Task: estimate the r²SCAN result for V8Co (C2/m).
Answer: volume 12.8 Å³/atom

Task: estimate the r²SCAN result for CoHf7Zr8O32 (I-42m).
Answer: volume 11.2 Å³/atom